Simulation summary

Hf2ZrS4Se2 (space group C2), sheet, 2 layers
functional: rVV10
conduction band minimum below the vacuum level: 5.28 eV